Simulation summary

- Ti4Mo (I4/m), (101) surface, 8.7 Å film: HSEsol density of states within about 0.2 eV of the Fermi level 0.873 states/eV per atom
- tetragonal BaYBi(100) (I4/mmm), 7.3 Å thick layer: r2SCAN density of states within about 0.2 eV of the Fermi level 1.062 states/eV per atom
- Rh₅Zn, film, in (101) orientation,, thickness ≈ 10 Å, indexed as {331} in the underlying cubic cell, Ir substituted for the outermost Rh: HSE12s density of states within about 0.2 eV of the Fermi level 0.798 states/eV per atom
- hexagonal CaNi₂(10-10) (P6₃/mmc), 4.3 Å thick layer: r2SCAN density of states within about 0.2 eV of the Fermi level 0.702 states/eV per atom, spin polarisation near the Fermi level -56.04 %, largest spin moment on one atom 0.618 μB
- trigonal HfNiAuAl(10-10) (P-3m1), 3.7 Å thick layer: r²SCAN+rVV10 density of states within about 0.2 eV of the Fermi level 0.741 states/eV per atom
- monoclinic ZrNbNiP(010) (P2₁/m), 7.1 Å thick layer: TM density of states within about 0.2 eV of the Fermi level 0.991 states/eV per atom
- tetragonal VW₃Cr₄(110) (P4/mmm), 8.4 Å thick layer: PBEsol density of states within about 0.2 eV of the Fermi level 0.914 states/eV per atom
- monoclinic Ti₈C₂N₃(110) (C2/m), 15.3 Å thick layer: r2SCAN density of states within about 0.2 eV of the Fermi level 0.675 states/eV per atom